a bilayer of α-In2Se3 (fourfold side down) in AbBcA AcCbA stacking, sites lettered from the bottom, anions in capitals by optB86b-vdW (remark: not checked against measurements; rough, as the gap is nearly or fully closed; a layer's own planes slip at some shifts, so it may keep its form only by symmetry; sensitive to the choice of valence shells) → energy relative to AbBcA BaAcB stacking 104.27 meV per unit cell, vertical distance between the nearest atomic planes of adjacent layers 3.779 Å